Simulation summary

AM05 run on Cu₂Sc₃Mg (P4/mmm), constrained to the MgSc₃Ru₂ lattice finished: D(E) averaged from about 0.2 eV below to about 0.2 eV above EF = 0.764 states/eV per atom
HISS run on Ag₂CuPd₃O₆ (P2/m) finished: D(E) averaged from about 0.4 eV below to about 0.4 eV above EF = 0.228 states/eV per atom
mTASK run on YAuSe2 (C2/m) finished: hole effective mass mh* harmonically averaged over directions = 0.474 mₑ
PET-OMat-S (machine-learned potential) run on Pb₄CaSe₄S (I4/m) finished: modulus of rigidity (Hill average) = 25.55 GPa, Hill-averaged Young's modulus = 65.07 GPa, c11 = 101.4 GPa, c12 = 27.39 GPa, c13 = 14.40 GPa, c33 = 115.2 GPa
OFR2 run on AuGaSSe (I212121), on the lattice of AgGaSSe finished: calculated bandgap = 0.00 eV
hybrid DFT (HSE06) run on Ca₃SeC₃ (P6̄m2), uniaxial strain ε = -0.75% along [0001] (remark: without LO-TO splitting) finished: ω_max(Γ) = 1767 1/cm
DFT (r2SCAN) run on NiLuSiN (P4/nmm) finished: ρ = 8.854 g cm⁻³, ⟨dNN⟩ = 1.988 Å, lattice parameter a = 3.562 Å, lattice parameter c = 8.151 Å, mean distance d_avg of the 5 nearest atoms from the Lu site = 2.468 Å
PET-OMat-S (machine-learned potential) run on AlIn₂P₂Sb (Cm) finished: formation energy per atom = -0.25 eV per atom
DFT (r2SCAN) run on ordered Hg₀.₅Zn₀.₅S₀.₅Se₀.₅ (R3m), (0001) biaxial strain, ε = -1.5% finished: frequency of the lowest Γ-point optical mode (negative values denote imaginary frequencies) = 17.98 1/cm
hybrid DFT (HSE06) run on La₄N₂S₃ (C2/c), uniaxial strain ε = +3% along [010] finished: calculated minimum vertical band gap = 2.629 eV
DFT (r2SCAN) run on CuPSe (Pmn2₁) finished: lattice parameter a = 3.598 Å, unit cell dimension b = 5.036 Å, lattice parameter c = 5.858 Å, ρ = 5.429 g cm⁻³, ⟨dNN⟩ = 2.256 Å
DFT (PBEsol) run on Sn₂Fe₉Si (Immm) finished: bulk modulus K = 169 GPa